Calculated properties

1. trigonal Pt-Al compound Pt2Al3 (P-3m1, trigonal), at 4 GPa: DFT-LDA density of states N(E) averaged over approximately E_F ± 0.2 eV 0.167 states/eV per atom
2. orthorhombic hafnium nickel germanide HfNiGe2 (Pmc2_1, orthorhombic), +0.5% biaxial strain in the (001) plane: DFT-LDA density of states N(E) averaged over approximately E_F ± 0.2 eV 0.565 states/eV per atom
3. 1T-NiTe2, -2% uniaxial strain along [0001]: DFT-LDA density of states N(E) averaged over approximately E_F ± 0.2 eV 0.504 states/eV per atom, average Fermi velocity 6.158 10⁵ m/s, energy relative to the unstrained structure 2.296 meV per atom, uniaxial stress (tension positive) -1.548 GPa
4. cubic Co-Mn-Ti compound Co2MnTi (Fm-3m, cubic): DFT (PBEsol) density of states N(E) averaged over approximately E_F ± 0.2 eV 0.485 states/eV per atom, average Fermi velocity 2.854 10⁵ m/s, electron spin polarization in an energy window around E_F 49.92 %, largest local magnetic moment (spin contribution) 2.995 μB
5. D0a AlCu3, -1% biaxial strain in the (001) plane: DFT (PBEsol) density of states N(E) averaged over approximately E_F ± 0.2 eV 0.315 states/eV per atom, energy relative to the unstrained structure 2.041 meV per atom, average in-plane stress (tensile positive) -2.626 GPa
6. MgFeO3 (R-3), +2% uniaxial strain along [0001]: LDA+U density of states N(E) averaged over approximately E_F ± 0.2 eV 0.326 states/eV per atom, electron spin polarization in an energy window around E_F 100 %, largest local magnetic moment (spin contribution) 3.600 μB
7. Ge2BC2 (I4/mmm): DFT (PBE) density of states N(E) averaged over approximately E_F ± 0.2 eV 0.161 states/eV per atom
8. rhombohedral Pd-Fe compound PdFe (R-3m, rhombohedral): r2SCAN meta-GGA density of states N(E) averaged over approximately E_F ± 0.2 eV 0.788 states/eV per atom, average Fermi velocity 4.152 10⁵ m/s, electron spin polarization in an energy window around E_F -67.79 %, largest local magnetic moment (spin contribution) 3.102 μB [measured: PdFe (P4/mmm): ordered moment 2.9 μB (for Fe, neutron diffraction)]
9. cubic Cu-Cd-Pb compound Cu2CdPb (Fm-3m, cubic): DFT-LDA density of states N(E) averaged over approximately E_F ± 0.2 eV 0.306 states/eV per atom, average Fermi velocity 11.22 10⁵ m/s
10. orthorhombic TaSiC2 (Pmm2, orthorhombic): DFT (PBEsol) density of states N(E) averaged over approximately E_F ± 0.2 eV 0.356 states/eV per atom
11. monoclinic NiHfGeSi (Pm, monoclinic), on the lattice of TiNiGeSi: DFT (PBEsol) density of states N(E) averaged over approximately E_F ± 0.2 eV 0.478 states/eV per atom
12. trigonal Cu-Mg compound Cu3Mg (P-3m1, trigonal), at 2 GPa: PBE+SOC density of states N(E) averaged over approximately E_F ± 0.2 eV 0.289 states/eV per atom, average Fermi velocity 9.858 10⁵ m/s